Calculated properties

## Sn₄Ge₆S₂Te₅Se₃ (space group #6)
DFT (r2SCAN) results
remark: doubtful: it includes the strain energy of another functional's geometry
mixing enthalpy with respect to R3m Sn₂Ge₃SSe₄ and R3m Sn₂Ge₃STe₄: 10.12 meV/atom